Simulation summary

Al2SbAs in No. 115, 3 + 3 superlattice by PBEsol+D3(BJ) (remark: doubtful: it includes the strain energy of another functional's geometry) → E_form -0.2 eV per atom
ZrNbW2Ge2 in No. 99 by r²SCAN+SOC → E_form -0.3 eV per atom
Mn3Ga in Fm-3m by MACE-MPA-0 (machine-learned potential) (remark: not the ground state) → E_form 0.0 eV per atom
Y2Sc2SeS3 in No. 6 by r2SCAN meta-GGA → E_form -2.1 eV per atom
ZnIn3PTe4 in No. 1 by DFT-LDA → E_form -0.3 eV per atom
CdHg2ZnTe4 in No. 38 by rSCAN (remark: doubtful: it includes the strain energy of another functional's geometry) → E_form -0.4 eV per atom
Ba2CaLaSb2 in No. 115 by r²SCAN+SOC → E_form -1.0 eV per atom
InGa3P2As2 in No. 8 by PBEsol+D3(BJ) (remark: doubtful: it includes the strain energy of another functional's geometry) → E_form -0.3 eV per atom